DFT results

trigonal Au2 Ga2 Zn1 (space group P-3m1, No. 164)
functional: r²SCAN
D_calc: 11.2 g/cm^3

orthorhombic Ag2 La3 Rh1 (space group Cmmm, No. 65)
functional: r²SCAN
D_calc: 7.88 g/cm^3

Au7Ga2 (space group P-62m)
functional: r²SCAN
D_calc: 16.3 g/cm^3

tetragonal Bi10 Sr11 (space group I4/mmm, No. 139)
functional: r2SCAN+rVV10
D_calc: 6.72 g/cm^3

C12H24B2F8GdNa5O21 (space group R32)
functional: r2SCAN+rVV10
D_calc: 2.23 g/cm^3

orthorhombic Si5 Y6 (space group Ibam, No. 72)
functional: r²SCAN
D_calc: 4.27 g/cm^3

cubic Ca6 In2 N1 (space group Fm-3m, No. 225)
functional: r²SCAN
remark: elastically unstable
D_calc: 3.18 g/cm^3

orthorhombic Co3 Si5 U2 (space group Ibam, No. 72)
functional: r²SCAN
D_calc: 8.91 g/cm^3
experiment: density 8.79 g/cm³ (X-ray density, X-ray diffraction)

BaPt5Sn2 (space group Immm)
functional: r²SCAN
D_calc: 13.7 g/cm^3

rhombohedral Ba4 O12 Ru3 Ta1 (space group R-3m, No. 166)
functional: r²SCAN
D_calc: 7.38 g/cm^3

monoclinic B1 Ca1 O5 Ru1 (space group C2/c, No. 15)
functional: r²SCAN
D_calc: 4.64 g/cm^3

tetragonal As1 Te1 U1 (space group I4/mmm, No. 139)
functional: r²SCAN
D_calc: 9.36 g/cm^3
experiment: density 9.836 g/cm³ (UGeTe type, X-ray diffraction)

cubic F6 Fe1 La1 (space group Fm-3m, No. 225)
functional: r2SCAN+U
D_calc: 3.29 g/cm^3

Ca2SiSe4 (space group P21/m)
functional: r2SCAN+rVV10
D_calc: 4.01 g/cm^3

orthorhombic Co3 Hf2 Si4 (space group Pbcn, No. 60)
functional: r²SCAN
D_calc: 9.17 g/cm^3

orthorhombic B1 P1 Se4 (space group I222, No. 23)
functional: r2SCAN+rVV10
remark: elastically unstable
D_calc: 3.95 g/cm^3

CuAuIn2Se4 (space group I-42m)
functional: r2SCAN+rVV10
D_calc: 6.54 g/cm^3

hexagonal In1 S2 Ta1 (space group P63/mmc, No. 194)
functional: r2SCAN+rVV10
D_calc: 7.44 g/cm^3

orthorhombic NH4CuPO4·H2O (space group Pmn21, No. 31)
functional: r2SCAN+rVV10
D_calc: 2.79 g/cm^3

tetragonal perovskite SrRuO3 (space group I4/mcm, No. 140)
functional: r²SCAN
D_calc: 6.48 g/cm^3
experiment: SrRuO3 (orthorhombic perovskite, Pnma): density 6518 kg/m³

monoclinic La1 O9 P3 (space group Cc, No. 9)
functional: r²SCAN
D_calc: 2.97 g/cm^3
experiment: La1 O9 P3 (amorphous): density 3.26 g/cm³ (melt-quenched glass)

tetragonal Al2 Np1 Pd5 (space group I4/mmm, No. 139)
functional: r²SCAN
D_calc: 10.6 g/cm^3

tetragonal C1 O4 Ti8 (space group P-4m2, No. 115)
functional: r²SCAN
D_calc: 5.09 g/cm^3

orthorhombic Ba1 Ge1 La2 N4 (space group Cmcm, No. 63)
functional: r²SCAN
D_calc: 6.34 g/cm^3